We ran DFT (PBEsol) on a (0 0 1)-oriented surface of Y2Zr2N3 in C2/m, monoclinic and found that its surface energy is 1.87 J/m^2.
We ran r2SCAN+rVV10 on MgXe7I8F56 in C2/m and found that its magnetization M is 0.00 Bohr magnetons per atom.
When the (20-1) surface of InSb2Se in P-1 is calculated with r2SCAN+rVV10, the surface energy is 0.12 J/m^2.
We ran r2SCAN+rVV10 on HfGe2O6 in C2/c, monoclinic and found that its calculated energy band gap is 4.72 eV.
When CuPdTe4 in P2/m is calculated with r2SCAN+rVV10, the ΔHf is -0.18 eV per atom.
When Ba7CaNb4V4O24 in Cm is calculated with r2SCAN+U, the volume per atom is 13.1 Å³ per atom.
When Gd5Ru2O12 in C2/m, monoclinic is calculated with DFT (r2SCAN), the B0 is 162 GPa.
We ran DFT (r2SCAN) on a (1 0 0)-oriented surface of Ag2GaAlO4 in P2/m, monoclinic and found that its surface energy is 0.90 J/m^2.